According to r²SCAN+rVV10, orthorhombic Y₄GeTe₃ in Cmmm, #65 has a resistivity times mean free path along worst axis of 25.5 ×10⁻¹⁶ Ω m².
At the r2SCAN meta-GGA level, monoclinic Y₆GaP₂S₃ in C2/m, #12 shows a resistivity times mean free path along worst axis of 34.6 ×10⁻¹⁶ Ω m².
According to r2SCAN meta-GGA, hexagonal Ba₃Zn₂Ga₄ in P-6m2, #187 has a resistivity times mean free path along worst axis of 220 ×10⁻¹⁶ Ω m² and a spin polarisation of current of -6 %.
According to r2SCAN meta-GGA, rhombohedral Ag₂SnSe₂ in R-3m, #166 has a resistivity times mean free path along worst axis of 126 ×10⁻¹⁶ Ω m².